We ran r²SCAN on tetragonal SrZn2Ga2 in I4/mmm, no. 139 and found that its bulk modulus is 58 GPa.
We ran r²SCAN on orthorhombic VNi5 in Cmmm, no. 65 and found that its bulk modulus is 231 GPa.
We ran r²SCAN on monoclinic Y3Mg7 in C2/m, no. 12 and found that its bulk modulus is 42 GPa.
When monoclinic molybdenum pentafluoride in C2/m, no. 12 is calculated with r2SCAN+U+rVV10, the bulk modulus is 18 GPa.
We ran r²SCAN on DyReB4 in Pbam and found that its bulk modulus is 242 GPa.
We ran r2SCAN+rVV10 on triclinic C7H3OClF2 in P-1, no. 2 and found that its bulk modulus is 13 GPa.
When cubic Er3Pd20P6 in Fm-3m, no. 225 is calculated with r²SCAN, the bulk modulus is 169 GPa.
When tetragonal RbAgO in I4/mmm, no. 139 is calculated with r²SCAN, the bulk modulus is 29 GPa.
We ran r²SCAN on WMo2Al in Ama2 and found that its bulk modulus is 246 GPa.
When AuTaS2 in P-6m2 is calculated with r²SCAN, the bulk modulus is 122 GPa.
When monoclinic Bi2AlTe2BrCl4 in C2/c, no. 15 is calculated with r2SCAN+rVV10, the bulk modulus is 22 GPa.
We ran r²SCAN on monoclinic Ca8ZnGa2 in C2/m, no. 12 and found that its bulk modulus is 26 GPa.
When triclinic CrSn(BO3)2 in P-1, no. 2 is calculated with r2SCAN+U, the bulk modulus is 144 GPa.
We ran r²SCAN on tetragonal Ti2NiRu in P4/mmm, no. 123 and found that its bulk modulus is 193 GPa.
We ran r²SCAN on rhombohedral ordered Hf0.25Zr0.75Sb in R3, no. 146 and found that its bulk modulus is 112 GPa.
When rhombohedral Y4RuCu2Zn in R-3m, no. 166 is calculated with r²SCAN, the bulk modulus is 81 GPa.